DFT results

## InAlN2 (010) in Pmc2_1, 17.4 Å thick
MACE-MPA-0 (machine-learned potential) results
surface energy σ: 1.4 J m-2

## Al3BSb4 in P-43m
DFT-PBE results
atomic volume: 27 Å3/atom

## LaTaO4 in Cmc21, F substituting for O (site 2 of 4), 1 in 16
DFT-PBEsol results
calculated widest DOS gap near the Fermi level E_F: 3.268 eV
calculated energy separation between the highest filled and lowest empty states: 0.000 eV

## NaSnP in P6_3mc, neutral P_i, supercell of 24 atoms
LAK results
total spin moment m_s of the cell: 1 Bohr magnetons
maximum local spin moment: 0.194 Bohr magnetons

## Ni2In3, (0001) thin film, roughly 10 Å in thickness, outermost In sites occupied by Al
DFT-PBEsol results
electron work function: 4.4 eV

## SnS2 in Fd-3m
SevenNet-l3i5 (machine-learned potential) results
bulk modulus K: 36 GPa
experiment: SnS2 (P-3m1): bulk modulus = 27.9 GPa

## NiFe in R-3m, (10-10) surface, 5.0 Å film
DFT-PBEsol results
electron work function: 4.7 eV

## Pb5Zr3Ti2O15 in Cm, Ga_Pb (site 3 of 5), 1/5 substitution
DFT-PBEsol results
remark: doubtful
maximum local spin moment: 0.143 Bohr magnetons

## Fe3Cu3Al2 in R-3m
DFT-PBEsol results
unit-cell parameter a: 4.070 Å
c lattice constant: 19.77 Å

## zinc-blende CdS in F-43m, (110) surface, 6.2 Å film
DFT-PBE results
remark: doubtful: it includes the strain energy of another functional's geometry
surface energy σ: 0.4 J m-2

## Sn4AsS2Cl in Pm
DFT (LDA) results
atomic volume: 24 Å3/atom

## GeSi2N4 in P2_1/m, Sb_Ge, 1/4 substitution
B3LYP results
remark: doubtful
total spin moment m_s of the cell: 0.500 Bohr magnetons
maximum local spin moment: 0.098 Bohr magnetons

## Al2SSe in P-6m2
DFT (LDA) results
bulk modulus K: 34 GPa

## chalcopyrite AgInSe2 (110) in I-42d, 6.6 Å thick
DFT-PBE results
ionization potential (IP): 5.6 eV

## GeSiCSn in R3m
DFT-PBEsol results
formation enthalpy: 0.4 eV/atom

## Ga3Se2S in Cm, two-dimensional (2D) nanosheet, layer number N = 1
DFT (LDA) results
remark: doubtful
electron affinity (EA): 4.2 eV

## LiPt in P-6m2
MACE-MPA-0 (machine-learned potential) results
formation enthalpy: -0.6 eV/atom

## Ni3S2, (10-11) thin film, roughly 8 Å in thickness, outermost Ni sites occupied by V
DFT-PBE results
mean NN distance: 2.241 Å
z_max − z_min of the atomic positions: 6.585 Å
distance from a substituted site to the nearest host atom in the film: 2.288 Å

## CuAu-ordered Ga2PAs in P-4m2, neutral H_i, +1% biaxial (001) strain, 32-atom supercell, elemental reference states
DFT-PBE results
energy of formation: 1.7 eV

## Ga2InPAs2 (100) in I-4m2, 8.1 Å thick
PET-OMAD-S (machine-learned potential) results
surface energy σ: 0.6 J m-2

## WTe2 in Pmn2_1
r2SCAN+rVV10 results
density of states within about 0.4 eV of the Fermi energy: 0.245 states/eV per atom

## AlScO3 in P3m1, sheet, 1 layer
PBE+D3(BJ) results
formation enthalpy: -3.1 eV/atom

## CuZnS2 in P-4m2, neutral Zn-on-Cu antisite, 32-atom cell, from the pure elements
DFT-r2SCAN results
energy of formation: -1.4 eV

## ScFeCl6 in R3, sheet, 1 layer
DFT-PBEsol results
ionization potential (IP): 7.4 eV

## B33 ZrNi (001) in Cmcm, 8.0 Å thick
DFT-PBEsol results
mean NN distance: 2.540 Å
film thickness measured between the outermost atomic centers: 5.861 Å
minimum nearest-neighbour distance: 2.524 Å

## NiWO4 in P2/c, (001) surface, 7.3 Å film
PBEsol+U results
remark: not the ground state
net spin moment: 0.3 μB/atom

## Ag3Au2Bi in R32
DFT-PBEsol results
remark: doubtful: it includes the strain energy of another functional's geometry
formation enthalpy: 0.0 eV/atom

## Hf3ZrTe3S2Se3 in Cm
r2SCAN+D3(BJ) results
average distance d_avg from S to the 3 nearest atoms: 2.546 Å
average distance d_avg from Te to the 3 nearest atoms: 2.881 Å

## TiO2-II (100), 6.8 Å thick
DFT-r2SCAN results
ionization potential (IP): 8.1 eV
experiment: TiO2 (phase not stated): ionisation energy = 7.3 eV

## Ti2SSe3 in P3m1, Te_Se (site 2 of 3), 1/12 substitution
PBE+D3(BJ) results
density of states within about 0.4 eV of the Fermi energy: 0.324 states/eV per atom

## zinc-blende CuCl (110) in F-43m, 11.5 Å thick
DFT (LDA) results
remark: doubtful: the cells may differ in a second way, such as a distortion that only some of them made, so their differences needn't come from the stated change
electron affinity (EA): 4.2 eV

## NbWSi4, (100) film, about 8 Å thick ({001} on the underlying tetragonal axes), with As for the outermost Si
DFT-r2SCAN results
density of states within about 0.2 eV of the Fermi energy: 0.464 states/eV per atom